Compound & Symmetry & System & Method & Calculated E_gap [eV] & experiment \\
\hline
Hg2Mg2SeSTe2 & No. 25 & - & HSE06+D3(BJ) & 1.33 & - \\
ordered Mg0.6Cd0.4O & No. 139 & - & PBEsol+U & 0.81 & - \\
BaAg2SnS4 & No. 23 & -0.5% biaxial strain in the (001) plane & DFT-r2SCAN & 0.84 & unstrained BaAg2SnS4 (orthorhombic, I222): band gap = 1.88 eV (single crystal) \\
MgSnO3 & Pca21 & on the lattice of CdSnO3 & DFT-PBEsol & 0.95 & MgSnO3 (phase not stated): optical gap = 3.38 eV (film, direct allowed, spray-deposited from 1:1 Mg:Sn solution, annealed at 500 C, Tauc plot) \\
zincblende AgI & - & - & PBE+D4 & 1.34 & band gap = 2.8 eV (zincblende) \\
HfSnSSe3 & P3m1 & +2% biaxial strain in the (0001) plane, other dimensions held & PBE0 & 1.94 & - \\
ZnSnPAs & No. 25 & - & revPBE+D3(BJ) & 0.20 & - \\
GaAl2P3 & No. 156 & on the lattice of GaAl2As3 & DFT (LDA) & 1.40 & - \\